We ran PET-OMAD-S (machine-learned potential) on Sn2SbAs (space group P4/mmm) (remark: doubtful: the cell and its end members may not have kept one structure) and found that its E<sub>mix</sub> (ref. SnAs and SnSb, both Fm-3m) is 45.85 meV per atom.